According to r2SCAN, YSc5N6 (P2/m) has a lattice constant a of 5.612 Å, a lattice constant b of 3.238 Å and a lattice constant c of 7.931 Å.
At the PBE level, Zr substituting for Ti in Ti6Ir7Al16 (Fm-3m) (1 in 6) shows a density of states within about 0.4 eV of the Fermi level of 0.467 states/eV per atom.
According to r2SCAN, carbon at the nitrogen position (next to 6 Ta) in Ta2W3N5 (No. 187) (20% C-doped) has a density of states within about 0.4 eV of the Fermi level of 0.384 states/eV per atom.
According to WC, the (110) surface of HfTaSi (Fmmm) (8.9 Å film) has a density of states within about 0.2 eV of the Fermi level of 0.758 states/eV per atom.
According to PET-OMat-S (machine-learned potential), a neutral vacancy on the carbon sublattice in chromium gallium carbide MAX phase (No. 194) (32-atom cell, chemical potentials of the pure elements) has a defect formation energy of 1.1 eV.
At the PET-OMAD-S (machine-learned potential) level, Li4BaN2 (No. 141) (remark: without LO-TO splitting) shows a top optical phonon of 677 cm⁻¹.
According to PBE, the (110) surface of purple plague (AuAl2) (Fm-3m) (8.6 Å film) has a work function of 4.7 eV.
According to r2SCAN+D3(BJ), selenium at the arsenic position in ordered AlP0.5As0.5 (No. 160) (+1.5% biaxial strain in the (0001) plane (cubic {111}), 1 in 7 substituted) (remark: doubtful: it includes the strain energy of another functional's geometry) has a substitution energy of 0.5 eV.